{"formula": "LiAg2Sb", "sg": "Fm-3m", "xc": "r²SCAN", "total magnetic moment per atom [μ_B/atom]": 0.0}
{"formula": "Ti2Be2C3", "sg": "R-3m", "xc": "r²SCAN", "line resistivity at 8 nm linewidth and 300 K (square cross-section, r2SCAN) [uOhm cm]": 40.9}
{"formula": "AlTaO4", "sg": "Cmmm", "xc": "r²SCAN", "total magnetic moment per atom [μ_B/atom]": 0.0}
{"formula": "AlGa3La2N6", "sg": "P1", "xc": "r²SCAN", "remark": "without LO-TO splitting", "ω_max(Γ) [cm-1]": 723}
{"formula": "HgCdSbP3", "sg": "P41", "case": "(001) surface", "xc": "r²SCAN", "E_surf [J/m²]": 0.4}
{"formula": "H6Na2Pd", "sg": "Fm-3m", "case": "carriers: electrons, per-atom: 0.1", "xc": "r²SCAN", "r2SCAN-calculated critical temperature for superconductivity at an electron doping level of 0.1 per atom [K]": 33.3, "T_c (anisotropic, r2SCAN, 0.1 e⁻/atom doping) [K]": 39.6, "r2SCAN λ_ep at 0.1 e⁻/atom doping": 0.78, "logarithmic average phonon frequency ω_log at a doping of 0.1 electrons per atom in r2SCAN [meV]": 69.5}
{"formula": "AgBiHg2O12Ti4", "sg": "Immm", "xc": "r²SCAN+rVV10", "E_form [eV atom⁻¹]": -2.3}
{"formula": "HfRaSe3", "sg": "C2/m", "case": "NM calculation", "xc": "r²SCAN+rVV10", "E_form [eV atom⁻¹]": -1.9}
{"formula": "InPb4Bi", "sg": "Amm2", "case": "(100) surface", "xc": "r²SCAN", "WF [eV]": 3.9}
{"formula": "Al2PbS4", "sg": "Cccm", "xc": "HSE", "calculated lowest direct bandgap [eV]": 3.48, "calculated E_g (with SOC) [eV]": 2.88, "density ρ [g/cm³]": 3.96, "formation energy with respect to competing phases [meV atom⁻¹]": 10, "lab value": "Al2PbS4 (tetragonal): density 4.05 g/cm³ (X-ray density)"}
{"formula": "AuPd2Ra2", "sg": "Cmmm", "case": "spin-orbit: if heavy", "xc": "Eliashberg theory (on r²SCAN's linear response, with PBEsol's spin-orbit correction)", "superconducting critical temperature T_c (isotropic Migdal–Eliashberg, r2SCAN, with any spin–orbit coupling correction) [K]": 0.0, "anisotropic Eliashberg T_c (r2SCAN, with any spin-orbit correction) [K]": 0.0, "electron-phonon coupling strength from r²SCAN with any correction for spin-orbit interaction": 0.30, "α²F-weighted log-average phonon energy from r2SCAN, including any correction for SOC [meV]": 6.7, "linear specific heat coefficient γ_el (r2SCAN, incl. any SOC correction) [mJ/(mol K²)]": 6.81, "twice the first moment of the Eliashberg function α²F(ω) [meV²]": 21}
{"formula": "Ge3W4S11", "sg": "P-3", "xc": "r²SCAN+rVV10, without spin-orbit coupling, at 300 K", "conduction-band density of states effective mass [mₑ]": 2.87, "density of states effective mass of holes m_dh [mₑ]": 3.37}